Co diffusion along the coincidence interface of Cu(111) with Ta-terminated trigonal Ta2N(0001) (13:9 coincidence cell, rotation angle 13.9°, Ta₂N strained by -1.2% and -1.2%) was studied in RPBE (remark: the same calculation in r2SCAN missed its lab check; an idealized interface), where its energy change on segregation from the lowest-energy site in bulk Cu (negative if energetically favourable) equals -0.52 eV.
H diffusion along the Σ5 twist grain boundary on the (001) plane of fcc Cu was studied in PBEsol (remark: the same calculation in r2SCAN missed its lab check), where its energy change on segregation from the lowest-energy site in bulk Cu (negative if energetically favourable) equals -0.14 eV.
Within r2SCAN, diffusive transport of tin along the Cu(111)/TiN(111) coincidence interface (TiN terminated by N) (4:3 coincidence cell, rotation angle 30°, TiN strained by -2.4% and -2.4%) (remark: this method missed its lab check; an idealized interface) is found to have an energy change on segregation from the lowest-energy site in bulk Cu (negative if energetically favourable) of -0.05 eV.
Within r2SCAN, diffusion of O in the plane of the coincidence interface of Cu(111) with Si-terminated 3C-SiC(111) (13:9 coincidence cell, rotation angle 13.9°, SiC strained by -1.4% and -1.4%) (remark: this method missed its lab check; an idealized interface) is found to have an energy change on segregation from the lowest-energy site in bulk Cu (negative if energetically favourable) of -2.67 eV.
Within r2SCAN, Mg diffusion along the coincidence interface of Cu(111) with bcc Ta(110) (matched at 14:10 surface cells, rotated by 10.2°, Ta strained by 3.1% and -2.7%) (remark: this method missed its lab check; an idealized interface) is found to have an energy change on segregation from the lowest-energy site in bulk Cu (negative if energetically favourable) of -0.16 eV.
Bi diffusion along the coincidence interface of Cu(111) with N-terminated WC-type TaN(0001) (matched at 4:3 surface cells, rotated by 30°, TaN strained by -0.6% and -0.6%) was studied in r2SCAN (remark: this method missed its lab check; an idealized interface), where its energy change on segregation from the lowest-energy site in bulk Cu (negative if energetically favourable) equals -0.11 eV.
Ru diffusion along the Cu(111)/Ti(0001) coincidence interface (CSL-type match of 4:3 surface cells, in-plane rotation 30°, Ti strain -0.6% and -0.6%) was studied in PBEsol (remark: the same calculation in r2SCAN missed its lab check; an idealized interface; metastable, as the host can rebuild around the defect; the defect probably lies lower away from the interface), where its energy change on segregation from the lowest-energy site in bulk Cu (negative if energetically favourable) equals -1.12 eV.